First-principles data

| Formula | Symmetry | Case | Functional | Remark | Result |
|---|---|---|---|---|---|
| silicon nitride | #176 | β-Si3N4 type | PBEsol | - | lattice parameter along the a axis 7.629 angstrom; lattice parameter c 2.911 angstrom |
| SiH2(NHtBu)2 adsorbed on bare monoclinic ZrO2(-111) | - | molecular adsorption, coverage 0.75 nm⁻² | r²SCAN+rVV10 | - | closest bonding distance of adsorbate N to surface Zr 2.46 angstrom; closest bonding distance of adsorbate H to surface Zr 2.09 angstrom; closest bonding distance of adsorbate Si to surface O 1.73 angstrom; closest H···O hydrogen-bonding contact, adsorbate N-H as donor 2.27 angstrom; largest Δd(Si-H) on adsorption 0.192 angstrom; largest Δd(Si-N) on adsorption 0.136 angstrom |
| molybdenum disilicide | #139 | Pt_i defect | r²SCAN | - | q_Bader(Pt) -2.98 e; atomic magnetic moment of platinum 0.0 Bohr magnetons; V_rel 28.2 Å³; nearest Pt–Si separation 2.19 angstrom; nearest Pt–Mo separation 2.67 angstrom |
| SiCl(NH2)3⁺ → SiCl(NH2)2⁺ + NH2 (gas phase) | - | - | ωB97M-V//ωB97X-D3(BJ) | not checked against measurements | dissociation energy at 0 K 1.90 eV |
| O_i near the amorphous SiO2/amorphous InGaZnO4 interface, model 2 | - | 1.1 Å from interface 2 in the amorphous InGaZnO4 layer, with 2 In and 1 Zn nearest neighbors at charge +2 versus 2 In and 1 Zn at charge -2 | HSE06 | one site in one model; the glass itself may hold the carrier; the defect moves or rebonds away from this site; this method missed its lab check | E(+2/+1) − EV, with EV of amorphous InGaZnO4 0.43 eV; (+2/+1) charge transition level below the CBM of amorphous InGaZnO4 2.19 eV; E(+2/+1) − EV, with EV of amorphous SiO2 1.16 eV; (+2/+1) charge transition level below the CBM of amorphous SiO2 6.31 eV |
| wz-AlN:Zn,Ta with 4.17% Zn and 2.08% Ta as percentages of all cation sites | - | σ = 0, single SQS configuration, Al45Zn2TaN48 | HSE06 on r²SCAN+rVV10 geometries | this method missed its lab check | calculated VBM–CBM gap (counting any defect levels) 4.2 eV |
| reaction Ru(C2H5)Cp(CO)2* → RuCp(CO)2* + C2H5* on Ru(0001) | - | - | r²SCAN+rVV10//rev-vdW-DF2 | this method puts whole depositions too far uphill | reaction energy relative to isolated adsorbed species, without coadsorbate interactions -1.28 eV |
| monoclinic gallium oxide | - | oxygen monovacancy (V_O), single-mode RTA, 300 K, oxygen site of coordination number 4, charge state +2, defects at 1E20/cm3, phonon scattering by carriers ignored | PBEsol (partly with r²SCAN force constants) + T-matrix and Boltzmann transport | the same calculation in r2SCAN missed its lab check on dopants that give free carriers; the defect's scattering is probably a little low; a lower structure may have been missed; this charge state may not be the stable one | phonon frequency f_50 at 50% of the accumulated κph 2.0 THz; phonon mean free path at 50% cumulative thermal conductivity 74 nm |
| a free-standing (001) film of 12 cation layers cut from tetragonal (P42/nmc) HfO2 | - | indexed on a 3.6 × 3.6 × 5.2 Å cell, bare | r²SCAN+rVV10 | not checked against measurements | E_surf (mean of both faces) 1.8 J/m^2; E − E(bulk monoclinic P21/c) 362.9 meV per cation; parent-crystal ΔE vs. bulk monoclinic (P21/c) 127.8 meV per cation; absolute vacuum-level difference between the two surfaces 0.00 eV |
| In at the Σ9 (114)[1-10] symmetric tilt grain boundary in bcc Mo | - | substituting for Mo 1.9 Å from the boundary plane, one solute atom per 0.84 nm² | r²SCAN | this method missed its lab check | energy change on moving the solute from a substitutional site in bulk Mo to the segregation site -0.50 eV |
| wurtzite ZnO alloyed with Mg at 16.7% of the cation sites | - | (0001) film, 0% biaxial strain, one Zn40Mg8O48 SQS, single-domain | r²SCAN | not checked against measurements | 33 component of the piezoelectric stress tensor e 1.31 C/m2; 31 component of the piezoelectric stress tensor e -0.63 C/m2; 15 component of the piezoelectric stress tensor e -0.48 C/m2; piezoelectric modulus e31,f of a laterally clamped film -1.32 C/m2 |
| gas-phase reaction BCl3 + H2S → BCl2(SH) + HCl | - | - | CCSD(T)//PBE0-D3(BJ) | not checked against measurements; the barrier from the reactants' complex may be much higher | enthalpy of activation at 298 K (one step, relative to separated reactants) 92.2 kJ mol⁻¹ |
| IGZO | #10 | Mg_Zn–O_i complex, row-ordered Ga/Zn, charge state +1, S = 1/2, approximate Cs symmetry | DD-PBE0 on HSE06 geometries | - | sum of Ga atomic spin populations 0.00 electrons; sum of In atomic spin populations -0.01 electrons; sum of Mg atomic spin populations 0.00 electrons; sum of O atomic spin populations 1.01 electrons; sum of Zn atomic spin populations 0.00 electrons |
| pseudomorphic V film on monolayer WS2 | - | θ = 3 ML | r²SCAN+rVV10 | - | surface work function 3.40 eV; shortest distance between the first layer and substrate S atoms 2.35 angstrom; Bader charge per atom in the first layer 0.62 e; magnitude of the Hirshfeld spin moment per top-layer atom 2.20 Bohr magnetons; surface d-band center vs. EF, top layer 0.89 eV |
| gaseous CH3OCH2CH(CH3)OCO | - | - | ωB97M-V//ωB97X-D3(BJ) | not checked against measurements | adiabatic IE to a weakly bound cationic complex of fragments 5.85 eV |
| germanium | - | P_Ge–H_i complex, ground-state structure at each charge state q | HSE06 | - | relaxation volume ΔV_rel of the 0 charge state 1.9 Å³; formation energy sensitivity to equibiaxial tensile strain in the (001) plane for the defect with charge 0, ∂E_form/∂ε -11 meV/%; lowest slope of formation energy vs. tensile strain among defect orientations, uniaxial stress along [110], charge 0 -23 meV/%; maximum ∂E_form/∂ε over orientations, uniaxial tension along [110] with lateral relaxation, charge state 0 12 meV/% |
| SrNi5P3 | #63 | geometry optimized at the r²SCAN level, axis convention a < c < b | r²SCAN + spin-orbit coupling + Boltzmann transport with a constant relaxation time | the same calculation in r2SCAN missed its lab check on Hall coefficients for a constant mean free path; a component's sign depends on the scattering that is assumed | ordinary low-field Hall coefficient RH for B ∥ a at 295 K (negative for electrons) 3.77 ×10⁻¹⁰ m³/C; ordinary RH (B ∥ b, B → 0, 295 K) 0.384 ×10⁻¹⁰ m³/C; low-field ordinary Hall coefficient RH at 295 K for B ∥ c 2.91 ×10⁻¹⁰ m³/C; ordinary Hall coefficient R0 in the weak-field limit at 295 K, averaged over directions (negative for electron-like carriers) 2.35 ×10⁻¹⁰ m³/C |
| GeH3 + rearranged NiPr2⁺ + 2e⁻ channel in the electron ionization of gas-phase GeH3(NiPr2) | - | - | r²SCAN-D4//ωB97X-D3(BJ) | not checked against measurements | thermochemical threshold at 0 K 7.88 eV |
| diamond cubic Si | Fd-3m | Pt on Si's site next to interstitial O, charge -1, spin 1/2, about Cs symmetry, nucleus: Pt with 4 Si at 2.29 to 2.34 Å, part of the defect and with the most spin | PBEsol on HSE06 geometries | transition-metal guests' couplings missed their lab check; not a gapped ground state in this method; sensitive to the k-mesh; rough, as it's sensitive to the k-mesh; the orbital term is left out, and may be large | axial hyperfine parameter b for platinum-195 (defined by A∥ = a + 2b) 133 MHz |
| zircon-type hafnium silicate | - | Si_Hf defect, charge +1, spin 1/2, about C1 symmetry, nucleus: O with 1 Si at 1.57 Å and 1 Hf at 2.05 Å, 2.57 Å from the atom with the most spin | DD-PBE0 on HSE06 geometries | a lower, rearranged state exists | ¹⁷O Fermi contact term -13.2 MHz; uniaxial hyperfine constant b of the oxygen-17 nucleus (A∥ = a + 2b) -15.1 MHz; ¹⁷O quadrupole coupling constant -3.23 MHz; integrated spin magnetization in the atom's Voronoi volume 0.086 electrons |
| an O vacancy holding one H in amorphous In-Zn oxide (In:Zn = 1:3) | - | charge +1, with H bonded to Zn at 1.67 Å, In at 2.02 Å, and 2.77 Å from the nearest O | r²SCAN | a learned potential made the glass; this method's wavenumbers just missed their lab check | largest harmonic wavenumber of the hydrogen vibrations 1458 1/cm; Bader atomic charge of H -0.47 e |
| amorphous In-Ga-Zn oxide (In:Ga:Zn = 1:2:1) | - | O atom (bonded to 2 In and 1 Ga; 2.49 Å from the defect) at an O vacancy holding one H (charge -1; as H on metal; the missing O was bonded to 1 In and 2 Ga; nearest metals Ga at 1.9 Å, In at 2.5 Å, Ga at 2.7 Å, In at 3.0 Å and In at 3.6 Å) | r²SCAN | such values missed their lab check; a learned potential made the glass; metals trap two of the electrons, and in HSE06 such forms are almost never as stable as charge +1; includes a lasting rearrangement of the glass | ¹⁷O quadrupole coupling constant (C_Q) 6.65 MHz; ηQ 0.28 |
| amorphous SiO2 with 4.1 OH per 100 Å² of surface | - | reaction [C4H10O3P]* + Mo(cht)(CO)3 → [C4H10O3P]Mo(cht)(CO)2* + CO (Mo(cht)(CO)3 = tricarbonyl(cycloheptatriene)molybdenum) at a full inhibitor layer of butylphosphonic acid (bound by BuPO3H2 + OH* → PC4H10O3* + H2O; 3.4 per nm²), less one molecule per cell,, surface cell area 1.45 nm² | ωB97M-V//r²SCAN+rVV10 | not checked against measurements; one patch of a glass that a learned potential made; the slab has a lower form | reaction energy with the products still adsorbed, referenced to the separated reactants 0.04 eV |
| elementary step Si3H8* → SiH3SiHSiH3* + H* on the Si-terminated (210) surface of TiSi (cell with b < c < a) | - | - | harmonic transition-state theory on r²SCAN+rVV10//rev-vdW-DF2 | the same calculation in rev-vdW-DF2 missed its lab check on barriers; an adsorbate has partly split; it probably has a faster way to split | log10 of the forward rate constant in s⁻¹ at 200 °C 7.9; log10 of the forward rate constant in s⁻¹ at 300 °C 8.9; log10 of the forward rate constant in s⁻¹ at 400 °C 9.5 |